Calculated properties

formula & space group & case & theory & remark & result \\
\hline
NbGe2 & P3_212, #153 & Pt_Ge defect, 1 in 18 & MACE-MPA-0 (machine-learned potential) & - & ΔE_sub 0.12 eV \\
MnTe2S6 & C2/m, #12 & - & r²SCAN+rVV10 & - & magnetic moment 0.33 μB per atom \\
Zn7V & Fm-3m, #225 & Mo_V defect, 1 in 4 & AM05 & doubtful & density of states within about 0.4 eV of the Fermi energy 0.372 states/eV per atom \\
Zn2ZrSc & - & thin film exposing the (010) face, about 14 Å thick ({110} on the underlying cubic axes), with Lu for the outermost Sc & r2SCAN & - & theoretical energy gap 0.00 eV \\
AgNa4I5(11-20) surface & R-3m, #166 & 8.9 Å film & r2SCAN & - & electron affinity (EA) 2.31 eV \\
ordered Cs0.5Rb0.5SbS2(100) surface & C2, #5 & 15.8 Å film & HSEsol & - & theoretical minimum vertical band gap 2.627 eV \\
CuAgLa2(100) surface & Pmn2_1, #31 & 7.0 Å film & PBEsol & - & workfunction 3.17 eV \\
BiGaSr4 & C2/c, #15 & Pb_Bi defect, 1 in 4 & r2SCAN & - & density of states within about 0.4 eV of the Fermi energy 0.652 states/eV per atom \\
K2PtCl6-type HfRb2Cl6(111) surface & - & 11.7 Å film & TM & - & theoretical energy gap 4.33 eV \\
Al7Ga5 & C2/m, #12 & V_Ga^0 defect (next to 8 Al and 4 Ga), 36-atom cell & r²SCAN+D4 & - & density of states within about 0.4 eV of the Fermi energy 0.380 states/eV per atom \\
TaHf2SSe5 & - & 2D sheet & r²SCAN+D3(BJ)+SOC & - & workfunction 4.93 eV \\
Mn6Ge2P & P-62m, #189 & - & r2SCAN & - & V/N 13.3 Å³/atom \\
Nb2HfN3 & P-6m2, #187 & C_N defect (site 1 of 3), 1 in 24 & PBEsol & - & density of states within about 0.4 eV of the Fermi energy 0.288 states/eV per atom \\
Al4GaLa3O12 & Cm, #8 & - & WC & doubtful: it includes the strain energy of another functional's geometry & alloy formation enthalpy from the P21/m parent compounds LaAlO3 and GaAlO3 48.21 meV per atom \\
Mo3NbSe6Te2 & P3m1, #156 & I_Te defect (site 1 of 2), 1 in 8 & PET-OMAD-S (machine-learned potential) & doubtful: it includes the strain energy of another functional's geometry & ΔE_sub 0.62 eV \\
Al6Ni3CoRu2 & P3m1, #156 & Al_Ni^0 defect (site 1 of 3), 36-atom cell & r2SCAN & - & density of states within about 0.4 eV of the Fermi energy 0.376 states/eV per atom \\